DFT results

When Cd2MgS3 (#119) (+0.5% uniaxial strain along [001]) is calculated with PET-OMAD-S (machine-learned potential), the orientation-averaged phonon thermal conductivity at 300 K is 9.024 W/(m·K), the basal-plane (⊥ c) lattice thermal conductivity at T = 300 K is 9.693 W/(m·K) and the directionally averaged lattice thermal conductivity at 300 K without isotope scattering is 9.274 W/(m·K).

When CF3Hf4 (#221) is calculated with SevenNet-l3i5 (machine-learned potential), the B0 is 171 GPa.

When Hg6S5Se (#25) is calculated with PBEsol, the lowest Γ-point phonon frequency excluding acoustic modes (imaginary reported as negative) is 20.06 1/cm, the orientation-averaged phonon thermal conductivity at 300 K is 0.980 W/(m·K) and the directionally averaged lattice thermal conductivity at 300 K without isotope scattering is 0.982 W/(m·K).

We ran SCAN+rVV10 on LuRb2S4Sc (#164) and found that its heat of formation is -2.10 eV per atom.

We ran LDA on AlAuS2 (#166) and found that its directionally averaged hole effective mass (harmonic mean) is 0.603 m_e.

When delta-AuSn (+2% uniaxial strain along [1-100]) is calculated with HSE06, the D(E) averaged from about 0.2 eV below to about 0.2 eV above EF is 0.317 states/eV per atom, the mean magnitude of the group velocity on the Fermi surface is 11.51 10⁵ m/s, the elastic strain energy is 0.284 meV atom⁻¹ and the uniaxial normal stress (compression negative) is 0.547 GPa.

We ran HSE06 on yttrium sesquiselenide (#12) (+1.5% biaxial strain in the (001) plane) and found that its lowest Γ-point phonon frequency excluding acoustic modes (imaginary reported as negative) is 73.13 1/cm.

We ran r2SCAN on K3NaMo2O8 (P-3m1) and found that its unit-cell edge length a is 5.996 angstrom, its unit-cell parameter c is 7.618 angstrom, its ρ is 3.221 g cm⁻³, its mean nearest-neighbor separation is 2.000 angstrom and its average bond length from Mo to its 4 closest atoms is 1.768 angstrom.

When indium(III) phosphide (#187) is calculated with PBEsol, the lowest Γ-point phonon frequency excluding acoustic modes (imaginary reported as negative) is 141.3 1/cm.

When Pt5Pd (Cmmm) (+1.5% shear strain between [001] and [100]) is calculated with LDA, the D(E) averaged from about 0.2 eV below to about 0.2 eV above EF is 1.817 states/eV per atom.

When AuC2Li (#187) is calculated with r2SCAN, the mean atomic volume is 16.1 Å3/atom.

We ran HSE06 on Au3Pt (#12) and found that its calculated bandgap is 0.00 eV.

When ZrRhBi (F-43m) (on the lattice of ZrRhSb) is calculated with HSE06, the calculated bandgap is 1.44 eV.

When In3Mg2Zr3 (#21) is calculated with r2SCAN, the average bond length from In to its 12 closest atoms is 3.183 angstrom.

When SeTe3TiV (#156) is calculated with PBEsol, the magnetic moment per atom is 0.16 Bohr magnetons per atom.

We ran PET-OMat-S (machine-learned potential) on BaCu3Pd2 (#191) and found that its C44 is 42.61 GPa, its polycrystalline Poisson's ratio ν (Hill average) is 0.316, its vL (polycrystal) is 3.987 km/s, its aggregate shear-wave velocity VS is 2.070 km/s and its Debye temperature from elastic wave velocities is 261.9 K.

When AlCuSTe (#24) is calculated with PBEsol, the effective mass of electrons is 0.18 m_e.

When BaCa2MgO (#123) is calculated with r2SCAN, the C33 is 63.78 GPa, the C44 is 27.73 GPa, the polycrystalline Poisson's ratio ν (Hill average) is 0.235, the vL (polycrystal) is 4.630 km/s, the aggregate shear-wave velocity VS is 2.724 km/s and the Debye temperature from elastic wave velocities is 296.7 K.

We ran LDA on N4TaTi2Zr (#139) (on the lattice of Ti2TaNbN4) and found that its D(E) averaged from about 0.2 eV below to about 0.2 eV above EF is 0.400 states/eV per atom.

We ran BEEF-vdW on AgAlNi2O4 (#121) (+2.4% biaxial strain in the (110) plane) and found that its mean atomic volume is 12.5 Å3/atom.

We ran BEEF-vdW on HfCo2Au (P4/mmm) and found that its B0 is 175 GPa.

We ran PBEsol on ScZn3GaSe6 (R3m) (remark: without LO-TO splitting) and found that its top zone-centre optical mode is 290 1/cm.

We ran SevenNet-l3i5 (machine-learned potential) on Ge2LuO7Sc (#5) and found that its mean atomic volume is 13.2 Å3/atom.

When CoGeMg (#129) (+1.5% biaxial strain in the (001) plane) is calculated with HSE06, the lowest Γ-point phonon frequency excluding acoustic modes (imaginary reported as negative) is 148.0 1/cm.

We ran HSE06 on AgCuHf2 (#99) and found that its lowest Γ-point phonon frequency excluding acoustic modes (imaginary reported as negative) is 115.3 1/cm.

When Li7TaO6 (R3) (+2.4% uniaxial strain along [0001]) is calculated with r2SCAN, the lowest Γ-point phonon frequency excluding acoustic modes (imaginary reported as negative) is 189.7 1/cm, the one-third of the trace of the high-frequency dielectric tensor is 3.236, the orientationally averaged refractive index in the long-wavelength limit is 1.799 and the extraordinary minus ordinary refractive index is 0.058.

When MgTiZr2 (#123) is calculated with r2SCAN-L, the mean atomic volume is 21.4 Å3/atom.

When CoNi2In3 (P4/mmm) is calculated with PET-OMat-S (machine-learned potential), the heat of formation is -0.01 eV per atom.

When Ti5Cr (P-1) is calculated with HSE06, the calculated bandgap is 0.00 eV.

When Ti3HfZn4 (P4/mmm) is calculated with MACE-MPA-0 (machine-learned potential), the B0 is 104 GPa.

We ran SevenNet-l3i5 (machine-learned potential) on HgPdZr (#129) and found that its mean atomic volume is 20.7 Å3/atom.

We ran r2SCAN on BeCu2SnTe4 (#121) and found that its heat of formation is -0.23 eV per atom.